rVV10 predicts that C₆H₁₀N₄O in No. 2 (remark: doubtful) has a mh* (harmonic average over directions) of 4.804 m_e. r2SCAN meta-GGA predicts that Mg₂CdZn₄O₇ in No. 160 (-3% strain applied along the [0001] axis) has a mh* (harmonic average over directions) of 0.756 m_e, a strain energy per atom of 6.438 meV atom⁻¹ and a uniaxial stress (tension positive) of -5.293 GPa. DFT (PBEsol) gives CaP₂O₄ in No. 139 a mh* (harmonic average over directions) of 0.527 m_e. rMS-RPBEl gives Pb₄Al₆O₁₂Te in No. 217 (remark: doubtful) a mh* (harmonic average over directions) of 2.332 m_e. r2SCAN meta-GGA predicts that Cs2PdNiH6 in P-3m1 has a mh* (harmonic average over directions) of 0.404 m_e, a Hill shear modulus of 11.66 GPa, a Young's modulus E in the Hill approximation of 30.46 GPa, a C11 of 34.46 GPa and a C12 of 15.49 GPa. HSE06 hybrid DFT gives SrNiSO₆ in No. 149 (remark: doubtful) a mh* (harmonic average over directions) of 3.802 m_e. r2SCAN+D3(BJ) predicts that GaS in R-3m (at 2 GPa) has a mh* (harmonic average over directions) of 0.401 m_e. DFT (PBEsol) gives cubic perovskite SrSiO₃ (-1.5% isotropic strain within the (001) plane) (remark: doubtful) a mh* (harmonic average over directions) of 0.876 m_e. r2SCAN meta-GGA predicts that PdTl₂F₆ in No. 164 has a mh* (harmonic average over directions) of 1.527 m_e, a Hill shear modulus of 12.67 GPa, a Young's modulus E in the Hill approximation of 33.90 GPa, a C11 of 57.88 GPa and a C12 of 31.68 GPa. r2SCAN meta-GGA gives Al₄InP₂Sb₃ in No. 44 (+1.5% strain applied along the [001] axis) a mh* (harmonic average over directions) of 0.234 m_e, a strain energy per atom of 1.232 meV atom⁻¹ and a uniaxial stress (tension positive) of 1.009 GPa. HSE06+D3(BJ) predicts that ErSeBr in No. 59 (remark: not the ground state) has a mh* (harmonic average over directions) of 0.709 m_e and a largest single-site spin moment (m_max) of 2.995 μ_B. TM predicts that InAlTe₂ in No. 8 (remark: doubtful) has a mh* (harmonic average over directions) of 0.500 m_e. HSE06 hybrid DFT predicts that NaMg₄PAs₂ in No. 123 (remark: doubtful) has a mh* (harmonic average over directions) of 0.491 m_e. DFT (PBEsol) gives thiogallate-type CdAl₂Se₄ (+1.6% biaxial strain in (001), no Poisson relaxation) (remark: doubtful) a mh* (harmonic average over directions) of 0.996 m_e. rev-vdW-DF2 predicts that Nb₂O₅ in No. 2 has a mh* (harmonic average over directions) of 2.740 m_e. rVV10 gives C₈O₄S₂ in No. 58 a mh* (harmonic average over directions) of 1.278 m_e, a Hill shear modulus of 8.73 GPa, a Young's modulus E in the Hill approximation of 22.01 GPa and a Hill-averaged Poisson ratio of 0.261. DFT-LDA predicts that CsKCa₂As₂ in No. 99 has a mh* (harmonic average over directions) of 0.772 m_e. rMGGAC predicts that GaSeTe in No. 1 has a mh* (harmonic average over directions) of 0.316 m_e. optPBE-vdW gives TaO₂ in No. 88 a mh* (harmonic average over directions) of 2.233 m_e. rSCAN gives LaFCl2 in R3m a mh* (harmonic average over directions) of 1.323 m_e. DFT-LDA gives stillwellite-type CaBPO₅ a mh* (harmonic average over directions) of 1.332 m_e. r2SCAN meta-GGA predicts that CuPS₃ in No. 136 has a mh* (harmonic average over directions) of 1.306 m_e. N12 predicts that CdHgZn₂S₄ in No. 40 has a mh* (harmonic average over directions) of 0.370 m_e and a relative energy E_rel (reference: I4̄ ordering) of 13.07 meV atom⁻¹. r2SCAN meta-GGA gives Ba2Hg4Si3GeO14 in Pm a mh* (harmonic average over directions) of 2.437 m_e.